With HSE06//r2SCAN+rVV10, we obtain for β-Si3N4(0001) with 6.0 OH and 6.0 NH per nm², after adsorbing 1.3 HF per nm² (1.50 nm² cell) (remark: a rebuilt layer, which a real surface needn't reach; the starting surface has a lower form) a vacuum-referenced VBM of the slab's upper half of -6.27 eV and a lowest unoccupied state in the upper half of the slab, referenced to the vacuum level of -0.97 eV.

With HSE06//r2SCAN+rVV10, we obtain for (2×1)-reconstructed Ge(100) with one H on every dimer atom after H→Cl exchange of 4.7 per nm² (1.28 nm² surface cell) (remark: r2SCAN+rVV10 missed its lab check on level shifts) a vacuum-referenced VBM of the slab's upper half of -6.43 eV and a lowest unoccupied state in the upper half of the slab, referenced to the vacuum level of -4.67 eV.

Calculations on H-passivated Si(111) slab, one H per top Si atom, with 1.7 HCl per square nanometre adsorbed on it (1.15 nm² surface cell) with HSE06//r2SCAN+rVV10 (remark: a rebuilt layer, which a real surface needn't reach; r2SCAN+rVV10 missed its lab check on level shifts) yield a vacuum-referenced VBM of the slab's upper half of -5.49 eV and a lowest unoccupied state in the upper half of the slab, referenced to the vacuum level of -3.69 eV.

With r2SCAN+rVV10, we obtain for a rearranged form of hydroxylated tetragonal SrTiO3(001), SrO-ended, with OH that bridge two Sr and lattice OH, after adsorbing 5.0 HF per nm² (1.21 nm² cell) (remark: a rebuilt layer, which a real surface needn't reach) a vacuum-referenced VBM of the slab's upper half of -5.65 eV and a lowest unoccupied state in the upper half of the slab, referenced to the vacuum level of -3.07 eV.